DFT results

* ZnLaAs2 (#129): SevenNet-l3i5 (machine-learned potential) enthalpy of formation -0.83 eV atom⁻¹
* Cu3Pt5 (#166), neutral Va_{Pt} defect (site 2 of 3), 32-atom cell, Cu-rich: PET-MAD-S 1.6 (machine-learned potential) E_form 1.35 eV
* Al2V3C (#213): optB88-vdW density of states within about 0.4 eV of the Fermi energy 0.538 states/eV per atom
* Cu4Co3 (#107), (100) slab, 6.2 Å film: r2SCAN E_surf 2.12 J/m2
* Co4Nb2VHf5 (#139): HSE06 (remark: doubtful: it includes the strain energy of another functional's geometry) enthalpy of formation -0.23 eV atom⁻¹
* D88 V5Si3: PBEsol+DMFT largest screened d-shell local moment in the paramagnetic phase 0.470 μ_B, largest equal-time local magnetic moment of any d shell 1.950 μ_B
* HfLa2MgO6, slab model of the (11-20) surface, about 11 Å thick, with S for the outermost O: HSE06 theoretical energy gap 4.23 eV
* HfS3 (#11): HSE06+D3 theoretical max. energy gap near EF 1.924 eV, theoretical E_LUMO − E_HOMO 1.924 eV; vs measured: optical gap 1.95 eV (ZrSe3 type, diffuse reflectance spectroscopy)
* TiGeO4 (#12), (100) slab, 14.0 Å film: HSE06 VBM depth below vacuum 7.24 eV
* Ga7P3As4 (#44), neutral Va_{As} defect (site 2 of 4), 28-atom cell, from the pure elements: LDA (remark: doubtful: it includes the strain energy of another functional's geometry) E_form 3.11 eV
* Ir4MnLa2As3 (#115), P_{As} defect (4-fold site), 1 in 9: PBEsol (remark: not the ground state) density of states within about 0.4 eV of the Fermi energy 0.549 states/eV per atom, electron spin polarization in an energy window around EF 6.70 %, total magnetic moment per cell 5.661 μ_B, largest single-site spin moment (m_max) 2.036 μ_B
* avogadrite (KBF4) (Pnma), (010) surface, 8.2 Å film: PBEsol E_surf 0.18 J/m2
* Au3Cu3Ga (P63/m), (0001) surface, 11.2 Å film: r2SCAN average nearest-neighbour interatomic distance 2.592 angstrom, geometric slab thickness excluding atomic radii 9.249 angstrom, minimum distance between any two atoms 2.557 angstrom
* BiSF (#186): r2SCAN+rVV10 average volume per atom 21.3 Å3/atom
* SnPb4Te5 (#139), (110) slab, 9.6 Å film: PBEsol electron affinity (EA) 3.79 eV
* Mn2Mg2Te3Se (#42): WC (remark: not the ground state; doubtful: it includes the strain energy of another functional's geometry) mixing energy relative to MgMnTe2 and MgMnSe2 in the P-4m2 structure 7.242 meV atom⁻¹